DFT results

* orthorhombic ZrO2 (zirconium oxide) (Pbca): DFT-HSE06 calculated band gap 5.44 eV [observed: ZrO2 (phase not stated): band gap = 5.8 eV]
* cubic YScF6 (yttrium scandium fluoride) (Fm-3m): DFT-HSE06 calculated band gap 9.37 eV
* orthorhombic AuTe2I (Pmma): r²SCAN+rVV10 interband ε2 (0.5 eV) 10, interband ε2 (0.75 eV) 13, interband ε2 (1 eV) 17, interband ε2 (1.25 eV) 30, interband ε2 (1.5 eV) 31, interband ε2 (2 eV) 17
* orthorhombic Zr-Cu-Ga compound Zr2Cu2Ga3 (Cmcm): DFT-r2SCAN field gradient Vzz (Cu) -1.37 ×10²¹ V/m², field gradient's asymmetry (Cu) 0.28, quadrupole coupling size (Cu) 7.30 MHz, highest NQR line (Cu) 3.70 MHz